monoclinic HfO2 (P21/c), Al on Hf's site next to In on Hf's site, charge -1, spin 1/2, about C1 symmetry, nucleus: O with 3 Hf at 2.10 to 2.14 Å and 1 O at 2.15 Å, 2.15 Å from the atom with the most spin
functional: DD-PBE0 on HSE06 geometries
remark: this charge is never the stable one
isotropic ¹⁷O hyperfine coupling a: -68.3 MHz
axial ¹⁷O hyperfine coupling b (A∥ = a + 2b): -61.8 MHz
quadrupole coupling eQVzz/h of ¹⁷O: -4.89 MHz
net spin on the atom (in its Voronoi cell): 0.371 electrons

θ-Al2O3 (C2/m), Hf on Al's site next to a vacancy of O, charge 0, spin 1/2, on the Al site with 6 O at a mean 1.93 Å and the O site with 3 Al at a mean 1.79 Å, about Cs symmetry, nucleus: O with 3 Al at 1.74 to 1.87 Å, 3.34 Å from the atom with the most spin, mean of 2 alike
functional: r2SCAN on HSE06 geometries
remark: in a test radical the isotropic part was over 25% off the all-electron value
isotropic ¹⁷O hyperfine coupling a: -41.0 MHz
axial ¹⁷O hyperfine coupling b (A∥ = a + 2b): -4.41 MHz

monoclinic ZrO2, Ga-for-Zr substitution paired with a Ti-for-Zr substitution, charge 0, spin 1/2, about C1 symmetry, nucleus: O with 3 Zr at 2.05 to 2.15 Å, 2.66 Å from the atom with the most spin
functional: PBEsol on HSE06 geometries
remark: a lower, rearranged state exists
isotropic ¹⁷O hyperfine coupling a: -2.08 MHz
axial ¹⁷O hyperfine coupling b (A∥ = a + 2b): -5.23 MHz
quadrupole coupling eQVzz/h of ¹⁷O: -0.73 MHz
net spin on the atom (in its Voronoi cell): 0.031 electrons

beta-Ga2O3 (#12), Fe-for-Ga substitution paired with a H interstitial, charge 0, spin 2, on the Ga site with 6 O at a mean 2.00 Å, about C1 symmetry, nucleus: O with 1 H at 0.99 Å, 2 Ga at 1.90 to 2.07 Å and 1 Fe at 2.30 Å, 2.3 Å from the atom with the most spin
functional: r2SCAN on HSE06 geometries
remark: in a test radical the isotropic part was over 25% off the all-electron value
isotropic ¹⁷O hyperfine coupling a: -11.9 MHz
axial ¹⁷O hyperfine coupling b (A∥ = a + 2b): -1.52 MHz